Computed values

OH-terminated α-cristobalite SiO₂(101) bearing 4.9 single Si–OH groups per square nanometer, C atom (in C9H22N3, which has no bond to the surface; bonded to H, N and 2 C; one of 2 alike) of reacted N,N'-diisopropyl-N'',N''-dimethylguanidine (turned into C9H22N3 (with H from the slab, with no bond to the surface)), adsorption density 0.61 nm⁻² by r2SCAN ΔSCF on r2SCAN+rVV10 geometries (remark: its lab check passed, but had no case like this; other products may be lower) → C 1s XPS peak position on a binding-energy scale zeroed at the adsorbate-free surface's vacuum level and calibrated with one measured line 292.16 eV
gaseous trimethylarsine (AsMe3), C atom (bonded to 3 H and As; one of 3 alike), free molecule by HSE06 ΔSCF on r2SCAN+rVV10 geometries (remark: its lab check passed, but lacked some of these elements) → binding energy Eb of the carbon 1s level with respect to the vacuum level on a scale anchored to one measured peak 290.09 eV, ΔBE(C 1s) vs. gas-phase CH₄ (reference C bonded to 4 H) -0.75 eV
adsorbate-free Mo (110) facet, C atom (in C6H14N; bonded to H, N and 2 C; one of 2 alike) of the adsorbed product of the step SiH3(NiPr2) → SiH3* + NiPr2*, adsorption density 0.89 nm⁻² by RPBE ΔSCF on r2SCAN+rVV10 geometries (remark: its lab check passed, but had no case like this; the product may have lower forms) → C 1s XPS peak position on a Fermi-referenced binding-energy scale calibrated with one measured line 285.60 eV
hydroxylated α-Al2O3(0001), with 15.3 bridging OH per nm², C atom (in CH4Al; bonded to 3 H and Al) of reacted AlMe (turned into CH4Al (with H from the slab, on O)), coverage 0.73 per nm² by PBEsol ΔSCF on r2SCAN+rVV10 geometries (remark: its lab check passed, but had no case like this; other products may be lower) → C 1s XPS peak position on a binding-energy scale zeroed at the adsorbate-free surface's vacuum level and calibrated with one measured line 287.80 eV
gaseous N,N'-diisopropyl-N'',N''-dimethylguanidine (Hguan), C atom (bonded to 3 H and C; C-C 1.53 Å; one of 2 alike), free molecule by HSE06 ΔSCF on r2SCAN+rVV10 geometries → binding energy Eb of the carbon 1s level with respect to the vacuum level on a scale anchored to one measured peak 290.37 eV, ΔBE(C 1s) vs. gas-phase CH₄ (reference C bonded to 4 H) -0.47 eV
gaseous (1,5-cyclooctadiene)(ethylcyclopentadienyl)iridium (Ir(EtCp)(cod)), C atom (bonded to 3 H and C), free molecule by RPBE ΔSCF on r2SCAN+rVV10 geometries (remark: its lab check passed, but lacked some of these elements) → binding energy Eb of the carbon 1s level with respect to the vacuum level on a scale anchored to one measured peak 290.30 eV, ΔBE(C 1s) vs. gas-phase CH₄ (reference C bonded to 4 H) -0.54 eV
clean cubic TaN(100) in a distorted geometry, C atom (in CF2; bonded to 2 F, and to Ta of the surface) of reacted CF4 (split into CF2 (on Ta) and 2 × F (on Ta)), adsorption density 0.65 nm⁻² by r2SCAN ΔSCF on r2SCAN+rVV10 geometries (remark: its lab check passed, but had no case like this; the thin slab distorts; the surface is metastable, as it has a lower form; the slab is probably too thin, so it may be 0.4 eV off; other products may be lower) → C 1s XPS peak position on a Fermi-referenced binding-energy scale calibrated with one measured line 286.04 eV
bare GaAs(110), C atom (in C3H9Si; bonded to 3 H and Si; one of 3 alike) of the adsorbed product of the step SiMe3(NMe2) → SiMe3* + NMe2*, coverage 0.74 per nm² by PBEsol ΔSCF on r2SCAN+rVV10 geometries (remark: its lab check passed, but had no case like this; the product may have lower forms) → C 1s XPS peak position on a binding-energy scale zeroed at the adsorbate-free surface's vacuum level and calibrated with one measured line 288.96 eV